DFT results

When Mg4Sc3Ti5S16 [R-3m] is calculated with r2SCAN meta-GGA, the V/N is 20 Å³/atom.

When the Fe<sub>7</sub>Co<sub>3</sub>Al<sub>10</sub> (30-2) surface [P2/m] is calculated with r2SCAN meta-GGA, the surface energy is 2.1 J/m2.